{"formula": "ZnInGaO₄", "sg": "R3m, #160", "case": "point defect Ba_Ga", "xc": "DD-RSH-CAM", "nearest-neighbor Ba-O distance (charge state +1) [Å]": 2.27, "Ba dopant offset from the lattice site at q = +1 [Å]": 0.78, "nearest-neighbor Ba-O distance (charge state 0) [Å]": 2.33, "Ba dopant offset from the lattice site at q = 0 [Å]": 0.07, "nearest-neighbor Ba-O distance (charge state -1) [Å]": 2.34, "Ba dopant offset from the lattice site at q = -1 [Å]": 0.16}
{"formula": "monoclinic HfO₂", "case": "point defect Ba_Hf", "xc": "hybrid DFT (HSE06)", "remark": "this charge state isn't settled", "nearest-neighbor Ba-O distance (charge state -1) [Å]": 2.35, "Ba dopant offset from the lattice site at q = -1 [Å]": 0.42, "nearest-neighbor Ba-O distance (charge state -2) [Å]": 2.32, "Ba dopant offset from the lattice site at q = -2 [Å]": 0.23}
{"formula": "ferroelectric orthorhombic ZrO₂", "case": "point defect Ba_Zr", "xc": "DFT (r2SCAN)", "remark": "this charge state isn't settled", "nearest-neighbor Ba-O distance (charge state +4) [Å]": 2.48, "Ba dopant offset from the lattice site at q = +4 [Å]": 0.46, "nearest-neighbor Ba-O distance (charge state +1) [Å]": 2.46, "Ba dopant offset from the lattice site at q = +1 [Å]": 0.42, "nearest-neighbor Ba-O distance (charge state -1) [Å]": 2.33, "Ba dopant offset from the lattice site at q = -1 [Å]": 0.24}
{"formula": "cubic Y2O3", "sg": "Ia-3", "case": "Ba on Y's site, on the 8a site with 6 O neighbours at a mean 2.28 Å", "xc": "hybrid DFT (HSE06)", "nearest-neighbor Ba-O distance (charge state +1) [Å]": 2.50, "Ba dopant offset from the lattice site at q = +1 [Å]": 0.02, "nearest-neighbor Ba-O distance (charge state 0) [Å]": 2.53, "Ba dopant offset from the lattice site at q = 0 [Å]": 0.03, "nearest-neighbor Ba-O distance (charge state -1) [Å]": 2.57, "Ba dopant offset from the lattice site at q = -1 [Å]": 0.00}